Within r²SCAN-L, Zr-site vanadium in cubic NZn3Zr3 in Fd-3m, cubic (substituted fraction x = 1/12) is found to have a density of electronic states g(E) within roughly 0.4 eV on either side of the Fermi level of 0.646 states/eV per atom. Within DFT (PBEsol), Cu substituting for Pd in Pt5Pd3 in R-3m (1 in 12) is found to have a substitution energy E_sub of -0.32 eV. Within r²SCAN+SOC, the (010) surface of CuInGa3 in P21/m (7.8 Å film) is found to have an E_surf of 0.69 J m-2. O-site F (FO) (4-fold site) in bilayer nickelate La3Ni2O6 (substituted fraction x = 1/18) was studied in DFT (PBEsol) (remark: doubtful), where its substitution energy E_sub equals -1.53 eV. Within HSE06 hybrid DFT, the (11-20) surface of NaLiCuF6 in P312 (5.0 Å film) is found to have a theoretical band gap of 3.95 eV. Within r2SCAN meta-GGA, O-site H (HO) (site 2 of 3) in orthorhombic Al4BaO8Sr in Imm2, orthorhombic (doped with 12.5% hydrogen) is found to have a theoretical largest energy gap near the Fermi level of 4.001 eV and a theoretical energy gap between occupied and unoccupied states of 0.000 eV. Within r2SCAN meta-GGA, the (11-20) surface plane of hexagonal AuPSr in P63/mmc, hexagonal (thickness t = 4.3 Å) is found to have an average nearest-neighbour interatomic distance of 2.604 angstrom, a film thickness t from the outermost nuclear positions of 2.177 angstrom and a shortest interatomic distance of 2.390 angstrom. Within HSE06 hybrid DFT, a neutral Ta-on-W antisite defect (TaW) in trigonal CN2Ta2W in P3m1, trigonal (vs. pure elements, 24 atoms/cell) (remark: doubtful: it includes the strain energy of another functional's geometry) is found to have a formation energy of -0.98 eV. Within r²SCAN-L, a neutral C interstitial defect (C_i) in trigonal IrMg3Y3Zn2 in P31m, trigonal (vs. pure elements, 27 atoms/cell) (remark: doubtful: it includes the strain energy of another functional's geometry) is found to have a formation energy of 0.11 eV. Within PET-MAD-S 1.6 (machine-learned potential), a neutral Pt vacancy defect (VPt) (site 3 of 4) in triclinic Pt4SbSrZn in P-1, triclinic (vs. pure elements, 42 atoms/cell) is found to have a formation energy of 1.69 eV. As-site Sn (SnAs) (site 1 of 4) in triclinic As4BGa7Sb4 in P1, triclinic (substituted fraction x = 1/8) was studied in DFT-LDA, where its theoretical energy gap between occupied and unoccupied states equals 0.000 eV. Within DFT (PBEsol), orthorhombic K2Pd3Te4 in Fmmm, orthorhombic is found to have an atomic volume of 28.9 Å³ per atom. Within DFT (PBEsol), Zr3TiAs4 in P3m1 is found to have a formation enthalpy of -1.16 eV/atom. Mo-site Al (Al_Mo) (next to 6 Se) in monoclinic Mo3Se6Te2V in Cm, monoclinic (substituted fraction x = 1/6) was studied in r²SCAN+D3(BJ), where its density of electronic states g(E) within roughly 0.4 eV on either side of the Fermi level equals 0.400 states/eV per atom, its spin polarization near the Fermi level equals 13.47 %, its net μ_spin per cell equals 3.924 μB and its highest spin magnetic moment among all atomic sites equals 1.351 μB. The (010) surface plane of monoclinic AlInSe2 in Cc, monoclinic (thickness t = 4.3 Å) was studied in HISS, where its theoretical minimum direct band gap equals 2.430 eV. Within SG4, the (110) surface of ScNi5Al4 in P4/mmm (4.1 Å film) (remark: doubtful: it includes the strain energy of another functional's geometry) is found to have an E_surf of 1.76 J m-2. Within r2SCAN meta-GGA, Mg-site Mn (MnMg) in rhombohedral CMgN2 in R-3m, rhombohedral (substituted fraction x = 1/8) is found to have a net μ_spin per cell of 5 μB and a highest spin magnetic moment among all atomic sites of 4.360 μB. Within r²SCAN+D3(BJ), a sheet of Hf3TiTe8 in R-3m (1 layer) is found to have a formation enthalpy of -0.83 eV/atom. Within PBEsol+DMFT, Zr3TiS4Se4 in Cm is found to have a maximum PM-phase persistent d-shell moment of 0.044 μB and a largest instantaneous d-shell moment m_inst of 1.434 μB. tetragonal CuF6K2Ni in I4/mmm, tetragonal was studied in DFT (PBEsol), where its highest spin magnetic moment among all atomic sites equals 1.337 μB. Within mTASK, C substituting for N (5-fold site) in Ca2NbN3 in Cmc21 (16.7% C) is found to have a net μ_spin per cell of 1 μB and a highest spin magnetic moment among all atomic sites of 0.379 μB. Within DFT-LDA, a neutral Al self-interstitial (Al_i) in trigonal Al3Ir2 in P-3m1, trigonal (45-atom cell, Al-rich growth conditions) (remark: doubtful: it includes the strain energy of another functional's geometry) is found to have a formation energy of -1.10 eV. Within r2SCAN meta-GGA, a neutral H interstitial defect (H_i) in rhombohedral Hf6O in R-3, rhombohedral (supercell of 28 atoms) is found to have a maximum host-atom displacement of 0.026 angstrom. A neutral vanadium vacancy defect (Va_V) (site 2 of 3) in tetragonal MoV6W in P4/mmm, tetragonal (supercell of 32 atoms) was studied in r²SCAN+SOC, where its density of electronic states g(E) within roughly 0.4 eV on either side of the Fermi level equals 1.311 states/eV per atom.